DFT results

| crystal | symmetry | theory | result | experiment |
|---|---|---|---|---|
| monoclinic CdClO₃V | C2/m | r²SCAN+rVV10 | calculated bandgap 2.67 eV | - |
| quicklime (CaO) | - | diffusion Monte Carlo on cohesion (with LDA's fixed nodes, against r²SCAN) | DMC correction to E_coh -0.15 eV atom⁻¹ | - |
| monoclinic BiIr₂S₂Sb | P2₁ | HSE | calculated bandgap 1.40 eV | - |
| tetragonal NiO₆Re₂ | P4₂/mnm | r²SCAN | calculated bandgap 0.00 eV | - |
| cubic Br₃CuRb | Pm3̄m | GGA-PBEsol | formation energy per atom -0.89 eV atom⁻¹ | - |
| orthorhombic ferrous fluoride (FeF₂) | Fddd | r²SCAN+U | total magnetic moment per atom 0.00 μB per atom | FeF2 (amorphous): saturation moment per atom 1.3 μB (film, approximate; saturated at high field, below 21 K, magnetization) |
| rhombohedral thallium antimony telluride (TlSbTe₂) | R3̄m | r²SCAN | mass density 7.05 g/cm^3; energy relative to competing phases -24 meV atom⁻¹; cohesive energy per atom 2.54 eV atom⁻¹ | density 7.26 g/cm³ |
| NiTa2S6 | C2/m | r²SCAN | formation energy per atom -0.97 eV atom⁻¹ | - |
| monoclinic BrI₄Ta | C2/c | HSE | calculated bandgap 1.99 eV | - |
| tetragonal KLaO₆Sn₂ | I4̄2m | r²SCAN+rVV10 | volume per atom 13.1 Å³ per atom | - |
| tetragonal KLaO₆Ti₂ | P4/mmm | GGA-PBE | mass density 5.04 g/cm^3; energy relative to competing phases 2 meV atom⁻¹; cohesive energy per atom 6.48 eV atom⁻¹ | - |
| KYGeS4 | P21 | r²SCAN | mass density 3.05 g/cm^3; energy relative to competing phases -19 meV atom⁻¹; cohesive energy per atom 4.40 eV atom⁻¹ | - |
| rhombohedral Re₂Rh₂Ru | R3m | r²SCAN | G 174 GPa; modulus of elasticity 444 GPa | - |
| orthorhombic germanium difluoride (GeF₂) | Pnma | HSE | calculated direct band gap 5.72 eV | - |
| triclinic Lu₂O₅S | P1̄ | r²SCAN | mass density 7.89 g/cm^3; energy relative to competing phases 35 meV atom⁻¹; cohesive energy per atom 6.17 eV atom⁻¹ | - |
| tetragonal BeNa₂O₄Si | I4̄ | r²SCANh | calculated bandgap 6.58 eV | - |